Calculated properties

Task: estimate the r2SCAN+rVV10 on rev-vdW-DF2 geometries result for an ordered monolayer of the alkyne C14H26 (R-C≡CH → RCC* + ½ H2, R = dodecyl) on pristine RuAl(110) (packing density 3.99 molecules/nm², 1 per supercell) (remark: not checked against measurements; r2SCAN+rVV10's magnetism here may be an artefact).
Answer: SAM formation energy per molecule vs the unfunctionalized surface and gas-phase precursor (negative if exothermic) -3.42 eV and work function of the surface without the monolayer 4.81 eV